Calculated properties

| Compound | Space group | Case | Theory | Near-Fermi-level density of states (DOS, window half-width ≈ 0.2 eV) [states/eV per atom] | Average vF [10⁵ m/s] |
|---|---|---|---|---|---|
| half-Heusler BiCuMg | F-43m | +2.25% biaxial strain parallel to (110), zero out-of-plane strain | revPBE | 0.207 | 7.519 |